Q: What does DFT (PBEsol) give for tantalum on the titanium site in TiHfSr$_{2}$O$_{6}$ in #12 (site fraction 1/4)?
A: The substitutional energy is 1.1 eV.

Task: estimate the DFT (PBEsol) result for molybdenum on the iron site (next to 8 Fe) in D03 triiron silicide (site fraction 1/24).
Answer: substitutional energy 0.3 eV

Q: What does DFT (PBEsol) give for Co substituting for Cr in CrPt2Pd in P4/mmm (1 in 8)?
A: The substitutional energy is 1.0 eV.

Task: estimate the DFT (r2SCAN) result for gold on the palladium site (site 1 of 2) in Pd$_{3}$Hf$_{5}$ in #123 (site fraction 1/12).
Answer: substitutional energy 0.3 eV

Task: estimate the r2SCAN+D3(BJ) result for tantalum on the titanium site in GaTi$_{2}$N MAX phase (site fraction 1/16).
Answer: substitutional energy 1.1 eV

Task: estimate the PET-OMat-S (machine-learned potential) result for gold on the platinum site in NiPtIrHf in #47 (site fraction 1/8).
Answer: substitutional energy 0.9 eV

Task: estimate the hybrid DFT (HSE06) result for scandium on the platinum site in 1T-platinum disulphide (site fraction 1/9) (remark: doubtful: it includes the strain energy of another functional's geometry).
Answer: substitutional energy -2.4 eV

Task: estimate the hybrid DFT (HSE06) result for V substituting for Si in TaSi2 in P3112 (1 in 18).
Answer: substitutional energy 1.3 eV

Task: estimate the PET-MAD-S 1.6 (machine-learned potential) result for cadmium on the gallium site in GaTi$_{4}$SiC$_{2}$ in #187 (site fraction 1/4).
Answer: substitutional energy 1.1 eV

Q: What does MACE-MPA-0 (machine-learned potential) give for silicon on the indium site in InSr$_{3}$O in #221 (site fraction 1/7)?
A: The substitutional energy is 0.1 eV.

Q: What does DFT (r2SCAN) give for manganese on the tantalum site (site 3 of 3) in Ta$_{5}$HfC$_{6}$ in #12 (site fraction 1/15) (remark: doubtful)?
A: The substitutional energy is 2.2 eV.

Task: estimate the r2SCAN+rVV10 result for antimony on the selenium site (site 2 of 2) in a sheet of Mo$_{4}$S$_{5}$Se$_{2}$Te (site fraction 1/8) (remark: doubtful: it includes the strain energy of another functional's geometry).
Answer: substitutional energy 2.1 eV

Q: What does PET-OMAD-S (machine-learned potential) give for Bi substituting for Se (site 6 of 9) in Ti2Sn3SSe9 in P1 (1 in 18) (remark: doubtful: it includes the strain energy of another functional's geometry)?
A: The substitutional energy is 0.1 eV.

Task: estimate the r2SCAN+SOC result for Hg substituting for Ga in ScAuGa in P-6m2 (1 in 12) (remark: doubtful: it includes the strain energy of another functional's geometry).
Answer: substitutional energy 0.8 eV

Q: What does optB88-vdW give for gallium on the mercury site (next to 4 Te) in Hg$_{2}$CdSTe$_{2}$ in #44 (site fraction 1/10) (remark: doubtful: it includes the strain energy of another functional's geometry)?
A: The substitutional energy is -0.1 eV.

Q: What does PET-OMat-S (machine-learned potential) give for cadmium on the indium site in In$_{2}$GeSiO$_{7}$ in #8 (site fraction 1/6)?
A: The substitutional energy is 2.4 eV.